HSE06 ΔSCF on r²SCAN+rVV10 geometries predicts that a surface Hf atom (bonded to 4 O and 2 F, and to O of the adsorbate; 1.0 Å below the adsorbate-free surface's top heavy atom) beside intact adsorbed EtOH on fluorinated (001)-oriented m-HfO$_2$ slab with 7.6 bridge-bonded F atoms per nm² (at a coverage of 0.95/nm²) (remark: its lab check passed, but had no case like this; one of several forms of this termination; the surface is metastable, as it has a lower form; its calibration, in a metal, may not carry over; less sure for a transition metal in a compound) has a Hf 4f7/2 core ionization energy (relative to the vacuum level of the surface with no adsorbate, calibrated using one experimental peak) of 22.72 eV.